{"compound": "low-density a-InGaZnO4 model with ρ = 5.24 g·cm⁻³", "system": "O atom (bonded to 2 In and 1 Ga; 2.93 Å from the defect) at interstitial H (charge +1; as a hydroxyl; nearest metals Zn at 2.5 Å, Zn at 2.5 Å, In at 2.8 Å, In at 2.8 Å and Ga at 2.9 Å)", "method": "LAK on r²SCAN geometries", "remark": "such values missed their lab check; a learned potential made the glass; includes a lasting rearrangement of the glass; the sign means little, as η is near 1", "¹⁷O quadrupole coupling constant (C_Q) [MHz]": 4.08}